Simulation summary

low-density amorphous InGaZnO₄ (5.53 g/cm³), In atom (bonded to 6 O at 2.09 to 2.41 Å), pristine, quenched model 2
functional: LAK on r²SCAN geometries
remark: such values missed their lab check, which had only other elements; a learned potential made the glass
quadrupole coupling C_Q of ¹¹⁵In: 52 MHz

α-cristobalite SiO₂ (101) with silanol number α_OH = 4.9 nm⁻² (single silanols), C atom (in C6H16HfN2; bonded to 3 H and C; one of 2 alike) of the adsorbed product of the step O-H* + O-Hf(NEtMe)3* → (O)2Hf(NEtMe)2* + HNEtMe (earlier: Hf(NEtMe)4 binds at O-H and loses NEtMe as HNEtMe), adsorbed at a surface density of 0.61 × 10¹⁴ per cm²
functional: r²SCAN on r²SCAN+rVV10 geometries
remark: the product may have lower forms
Bader charge of C (ground state): 0.00 e
Bader charge of C (with the core hole, counting its charge): -1.09 e
adsorbate's gain of Bader electrons with the core hole (which overstates the charge transfer): 0.08
range of the initial-state C 1s shifts over the like atoms (highest less lowest): 0.17 eV